Calculated properties

crystal & space group & functional & remark & result \\
\hline
Au2SiTe3 & Cm & optB88-vdW & - & calculated band gap 0.00 eV \\
W₄V₃ & No. 166 & HSE06 & - & density of states within about 0.2 eV of the Fermi energy 0.633 states/eV per atom \\
Sc2Rh4ZnAl & P4/mmm & HSE06 & - & softest optical mode frequency at q = 0 (negative if unstable) 127.2 cm^-1 \\
Ti5Mo & P-3m1 & PBEsol & doubtful: the cell is unstable against strain in DFT & elastic stiffness c11 121.7 GPa; elastic stiffness c12 171.1 GPa; elastic stiffness c13 111.4 GPa; elastic stiffness c33 191.6 GPa; elastic stiffness c44 19.52 GPa \\